Calculated properties

## Pt3Pb2Se2 (Cmcm), (130) surface, ending in Se (out of Pt2Se) over Pt, Pb, 2 Pt (out of Pt2Se) and Se
r²SCAN results
specific surface energy: 0.40 J m-2

## triclinic CaSi₂O₅(100) surface, terminated by O over CaO, from the bulk band edges
HSE results
conduction band minimum below the vacuum level: 0.40 eV